First-principles data

Crystal	Symmetry	Case	Method	Result
CdPd₅P	No. 123	on the lattice of Pd5GaP	DFT-r2SCAN	mean NN distance 2.489 Å; mean bond length between the Cd site and its 12 nearest neighbours 2.794 Å
Y₃MgO	No. 221	on the lattice of MgLa3O	DFT-PBEsol	mean NN distance 2.731 Å; mean bond length between the Y site and its 2 nearest neighbours 2.522 Å
Li₅GaO₄ (pentalithium gallate)	No. 10	on the lattice of Li5InO4	DFT-HSE06	mean NN distance 1.942 Å; mean bond length between the Ga site and its 6 nearest neighbours 2.116 Å
PdNiTe4	P2/m	+2.25% shear strain between [001] and [010]	r2SCAN+D3(BJ)	mean NN distance 2.605 Å; shortest Pd–X distance (X in the first shell) 2.684 Å; largest Pd–ligand distance in the first coordination shell 2.706 Å
cubic tantalum monocarbide	-	-1.5% biaxial strain in the (110) plane, other dimensions held	DFT-r2SCAN	mean NN distance 2.198 Å; shortest Ta–X distance (X in the first shell) 2.198 Å; largest Ta–ligand distance in the first coordination shell 2.215 Å
Ga3AlN4	P3m1	+2.4% biaxial strain in the (0001) plane, other dimensions held	DFT-r2SCAN	mean NN distance 1.955 Å; shortest Al–X distance (X in the first shell) 1.906 Å; largest Al–ligand distance in the first coordination shell 1.953 Å
GaK₄I₅	No. 79	on the lattice of Rb4GaI5	DFT-r2SCAN	mean NN distance 3.468 Å; mean bond length between the K site and its 6 nearest neighbours 3.658 Å
GaAl3P2Sb2	R3m	+1.2% shear strain between [11-20] and [1-100]	DFT-r2SCAN	mean NN distance 2.463 Å; shortest P–X distance (X in the first shell) 2.369 Å; largest P–ligand distance in the first coordination shell 2.489 Å
MgCdSeTe	R3m	on the lattice of MgZnSeTe	DFT-r2SCAN	mean NN distance 2.589 Å; mean bond length between the Cd site and its 4 nearest neighbours 2.677 Å
Au₃Rb₂CsBr₆	No. 12	on the lattice of CsK2Au3Br6	DFT-r2SCAN	mean NN distance 2.650 Å; mean bond length between the Rb site and its 6 nearest neighbours 3.366 Å
Zn₂MgS₃	No. 119	+1.5% shear strain between [001] and [110]	DFT-r2SCAN	mean NN distance 2.355 Å; shortest S–X distance (X in the first shell) 2.340 Å; largest S–ligand distance in the first coordination shell 2.430 Å
AgSeF₆	No. 225	on the lattice of AgTeF6	DFT-r2SCAN	mean NN distance 1.935 Å; mean bond length between the Se site and its 6 nearest neighbours 1.863 Å
AlGa₃SbP₃	No. 6	on the lattice of Ga3AlSbAs3	DFT-r2SCAN	mean NN distance 2.460 Å; mean bond length between the P site and its 4 nearest neighbours 2.465 Å
NaNiO2	P21/c	+4.5% shear strain between [100] and [010]	DFT-r2SCAN	mean NN distance 1.993 Å; shortest Ni–X distance (X in the first shell) 1.897 Å; largest Ni–ligand distance in the first coordination shell 2.127 Å
Al₂LuYO₆	No. 148	on the lattice of YScAl2O6	DFT-r2SCAN	mean NN distance 1.896 Å; mean bond length between the Lu site and its 6 nearest neighbours 2.166 Å
MgAg2SiSe4	I-4	on the lattice of MgAg2SiS4	DFT-r2SCAN	mean NN distance 2.319 Å; mean first-shell distance at the Se site 2.215 Å